First-principles data

When β-WO$_{3}$ in Pbcn (-0.5% axial strain in the [100] direction) is calculated with DFT-PBEsol (remark: doubtful: the cells may differ in a second way, such as a distortion that only some of them made, so their differences needn't come from the stated change; without LO-TO splitting), the highest Γ-point phonon frequency is 1065 1/cm.

When TlSbF$_{4}$ in C2 ((001) biaxial strain, ε = +2%) is calculated with DFT-r2SCAN (remark: without LO-TO splitting), the highest Γ-point phonon frequency is 519 1/cm.

When W$_{2}$Rh$_{2}$CuAl$_{3}$ in P4mm is calculated with DFT-PBEsol (remark: without LO-TO splitting), the highest Γ-point phonon frequency is 358 1/cm.

We ran PET-OMat-S (machine-learned potential) on CaPd$_{2}$AsP$_{3}$ in Imm2 (remark: without LO-TO splitting) and found that its highest Γ-point phonon frequency is 459 1/cm.

When BiRhI$_{6}$ in C2 is calculated with HSE06+D3(BJ) (remark: without LO-TO splitting), the highest Γ-point phonon frequency is 215 1/cm.

We ran DFT (LDA) on Rb$_{2}$AgInF$_{6}$ in Fm$\bar{3}$m (remark: without LO-TO splitting) and found that its highest Γ-point phonon frequency is 521 1/cm.

When ScNbO$_{4}$ in F$\bar{4}$3m is calculated with r2SCAN+D3(BJ)-ATM (remark: without LO-TO splitting), the highest Γ-point phonon frequency is 987 1/cm.

When Ta2NbIr in Ama2 is calculated with PET-OMAD-S (machine-learned potential) (remark: without LO-TO splitting), the highest Γ-point phonon frequency is 279 1/cm.

When BaLuF$_{5}$ in P4/mmm is calculated with DFT-PBEsol (remark: without LO-TO splitting), the highest Γ-point phonon frequency is 441 1/cm.

When PbSn$_{5}$Se$_{6}$ in C2/m (+3.6% shear deformation between [001] and [010]) is calculated with DFT-PBEsol (remark: without LO-TO splitting), the highest Γ-point phonon frequency is 147 1/cm.

When PdAuCu in I4mm is calculated with SevenNet-l3i5 (machine-learned potential) (remark: without LO-TO splitting), the highest Γ-point phonon frequency is 186 1/cm.

We ran rVV10 on BiTeF in P3m1 (remark: without LO-TO splitting) and found that its highest Γ-point phonon frequency is 165 1/cm.

We ran MACE-MPA-0 (machine-learned potential) on NiCu$_{2}$Al$_{3}$ in Cmmm (remark: without LO-TO splitting) and found that its highest Γ-point phonon frequency is 311 1/cm.

We ran PET-OMat-S (machine-learned potential) on Zr$_{2}$AuAg in Cmmm (remark: without LO-TO splitting) and found that its highest Γ-point phonon frequency is 197 1/cm.

We ran DFT (LDA) on RhCuAl2 in P4/mmm (remark: without LO-TO splitting) and found that its highest Γ-point phonon frequency is 378 1/cm.

We ran PET-OMAD-S+D3(BJ) (machine-learned potential) on CsKNa$_{2}$Te$_{2}$ in P4mm (remark: without LO-TO splitting) and found that its highest Γ-point phonon frequency is 190 1/cm.

We ran DFT-r2SCAN on Co$_{3}$Si in Pm$\bar{3}$m ((111)-plane biaxial strain: +1.5%, cell clamped out of plane) (remark: doubtful: the run may have ended in a false, metastable or unconverged electronic or spin state; without LO-TO splitting) and found that its highest Γ-point phonon frequency is 322 1/cm.

We ran MACE-MPA-0 (machine-learned potential) on Ga$_{5}$N$_{2}$P$_{2}$As in Imm2 (remark: without LO-TO splitting) and found that its highest Γ-point phonon frequency is 412 1/cm.

We ran DFT-PBEsol on Ba$_{2}$LuPO$_{6}$ in Fm$\bar{3}$m ((001) biaxial strain, ε = -0.8%) (remark: without LO-TO splitting) and found that its highest Γ-point phonon frequency is 764 1/cm.

We ran DFT-HSE06 on Pb2HfZrO6 in P1 (remark: without LO-TO splitting) and found that its highest Γ-point phonon frequency is 787 1/cm.

We ran DFT-PBEsol on Ca$_{4}$Mg$_{2}$SbAsBi$_{2}$ in Cm (remark: without LO-TO splitting) and found that its highest Γ-point phonon frequency is 269 1/cm.

We ran DFT-HSE06 on HgZn$_{4}$Te$_{5}$ in I$\bar{4}$m2 (+3.6% shear deformation between [100] and [001]) (remark: without LO-TO splitting) and found that its highest Γ-point phonon frequency is 195 1/cm.

We ran PET-MAD-S 1.6 (machine-learned potential) on CuSnAs in P6$_{3}$mc (remark: without LO-TO splitting) and found that its highest Γ-point phonon frequency is 223 1/cm.

We ran DFT-HSE06 on Ta$_{2}$NbAsP$_{2}$ in Amm2 (-3% [001] uniaxial strain, lateral dimensions fixed) (remark: without LO-TO splitting) and found that its highest Γ-point phonon frequency is 398 1/cm.